[PBE] hexagonal Sc3Cd (P6_3/mmc), (0001) slab, 15.6-Å-thick slab: DOS within ~0.2 eV of E_F = 1.709 states/eV per atom
[SevenNet-l3i5 (machine-learned potential)] cubic TaCo2 (Fd-3m), Pt incorporated on the Co sublattice (PtCo), site fraction 1/16: substitution energy E_sub = -0.33 eV
[LDA] trigonal LaYO3 (lanthanum yttrium oxide) (P3m1), (11-20) slab, 7.6-Å-thick slab: IP = 4.53 eV
[PBE] rhombohedral Ge3C (R3m), (11-20) slab, 7.1-Å-thick slab: DOS within ~0.2 eV of E_F = 0.249 states/eV per atom
[MS2] trigonal ordered AlAs0.5Sb0.5 (P3m1), (11-20) slab, 10.4-Å-thick slab: calculated VBM–CBM gap = 1.28 eV
[PBEsol] rhombohedral InBP2 (R3m), (11-20) slab, 5.4-Å-thick slab: EA = 4.10 eV
[LDA] orthorhombic Zr3CN2 (Immm), (010) slab, 9.3-Å-thick slab: DOS within ~0.2 eV of E_F = 0.237 states/eV per atom
[PW91] MnZnTe2, (10-10) film, about 11 Å thick: DOS within ~0.2 eV of E_F = 0.407 states/eV per atom, spin polarisation near the Fermi level = 3.59 %, largest local magnetic moment (spin contribution) = 4.049 Bohr magnetons
[PBE] tetragonal SiO2 (silica) (I-4), (110) slab, 6.3-Å-thick slab: calculated VBM–CBM gap = 3.48 eV; vs experimental value: bulk SiO2 (hexagonal, P3121): band gap = 8.9 eV (direct)
[PBEsol] monoclinic ordered Ge0.5Si0.5O2 (C2), neutral F in an interstitial position (F_i), 36-atom host supercell: calculated maximum gap around the Fermi energy = 3.769 eV, calculated occupied-unoccupied gap = 0.414 eV
[r2SCAN] CsCl-type MgPd, neutral Pd vacancy (VPd), 32-atom host supercell: DOS within ~0.4 eV of E_F = 0.348 states/eV per atom
[PBE] In4NP2As (R3m), (11-20) surface, 6.1 Å film: EA = 4.44 eV
[PET-MAD-S 1.6 (machine-learned potential)] trigonal InGa5As6 (P31m), neutral In on the Ga site (InGa) (site 2 of 2), pure-element reservoirs, 36-atom supercell: formation energy E_f = 0.33 eV
[LDA] rhombohedral GeSb2Se4 (R3m), 2D sheet, 1 layer thick (remark: doubtful): IP = 4.90 eV
[r2SCAN+rVV10] δ-tungsten mononitride (P-6m2), (11-20) slab, 8.6-Å-thick slab (remark: doubtful: it includes the strain energy of another functional's geometry): specific surface energy = 2.27 J m⁻²
[HSE06@PBE] monoclinic ordered CdS0.5Se0.25Te0.25 (Cm), (010) slab, 6.4-Å-thick slab: EA = 3.76 eV
[r2SCAN] monoclinic SiGeN2O (P2_1), (100) slab, 19.1-Å-thick slab: IP = 7.00 eV
[LDA] tetragonal ordered In0.25Ga0.25Al0.5N (I-4): calculated VBM–CBM gap = 2.26 eV
[r2SCAN] hexagonal CaMg9Fe2 (P6/mmm): net spin moment = 0.36 μ_B/atom
[GFN1-xTB (tight binding)] rhombohedral Si3C (R-3m): DOS within ~0.4 eV of E_F = 0.131 states/eV per atom
[PBEsol] tetragonal ordered Na2Sr0.5Ca0.5V4O12 (P422) (remark: doubtful): orientationally averaged effective hole mass (harmonic average) = 4.000 m_e
[r2SCAN] rhombohedral LAO (R-3c): calculated VBM–CBM gap = 4.40 eV; vs experimental value: band gap = 5.6 eV (perovskite)
[TPSS] MnP-type nickel monosilicide: DOS within ~0.4 eV of E_F = 0.264 states/eV per atom
[PBE] monoclinic CoAl (cobalt aluminide) (C2/m): minimum interatomic distance = 2.404 Å
[PBE] Hf2N2IBr, sheet: calculated maximum gap around the Fermi energy = 1.016 eV, calculated occupied-unoccupied gap = 1.016 eV
[PBEsol] Al2O3 (aluminum oxide), film, in (0001) orientation,, approx. thickness 13 Å, Ga instead of the outermost Al: IP = 6.34 eV
[HSEsol] monoclinic SnGeSb2Te5 (Cm), (010) slab, 6.2-Å-thick slab: calculated VBM–CBM gap = 0.93 eV
[HSE06@PBE] ZrNCl (zirconium nitride chloride), Br incorporated on the Cl sublattice (BrCl) in a sheet, site fraction 1/8 (remark: doubtful): IP = 7.06 eV
[PBEsol] triclinic Hf4Zr4C3N5 (P1): DOS within ~0.4 eV of E_F = 0.265 states/eV per atom
[HSE06@PBE] tetragonal SiGe5 (I-4m2), (100) slab, 6.0-Å-thick slab passivated with hydrogen: calculated lowest direct band-gap energy E_dir = 2.139 eV
[PBEsol] Ge5HfN8 (I-4), Ga substituting for Ge (site 2 of 2), 1 in 10 (remark: doubtful): net spin magnetic moment per cell = 1 Bohr magnetons
[PBE] orthorhombic Ti2PtPdSi2 (Pmn2_1), (100) slab, 5.7-Å-thick slab: work function Φ = 4.48 eV